[HISS] nitrogen dangling bond with three Ga neighbours plus an added F atom, near the interface of SiO2 grown on the polar faces of GaN, depth 1.1 Å in the GaN, N-polar (000-1) face against SiO2, interface 2 (remark: one site in one model; a lower structure may be missing; the passivant doesn't stay bonded at the defect; the defect moves or rebonds away from this site; the same calculation in HSE06 missed its lab check): energy of the 0/-2 transition level relative to the valence-band edge of GaN = 2.66 eV
[HISS] S-for-N substitution at a dangling-bond N back-bonded to two Si, near the Si3N4/GaN interface on the polar faces, 2.5 Å into amorphous Si3N4 from interface 2 (N face, (000-1), of GaN) (remark: one site in one model; one charge is only metastable; the glass itself may hold the carrier; the same calculation in HSE06 missed its lab check): energy of the 0/-1 transition level relative to the valence-band edge of GaN = 4.89 eV, energy of the 0/-2 transition level relative to the valence-band edge of GaN = 4.80 eV, energy of the -1/-2 transition level relative to the valence-band edge of GaN = 4.72 eV